[r2SCAN+rVV10] H-terminated Si(100)-(2×1) (one H per dimer atom), etch step (*Si)2(*SiH)CH + HCl(g) → (*Si)2CH2 + *SiHCl (HCl breaking the C-Si dimer bond; C in place of the reacting Si atom), computational cell spanning 1.18 nm² in the surface plane: new C-H bond length in the product = 1.10 Å, new Si-Cl bond length in the product = 2.08 Å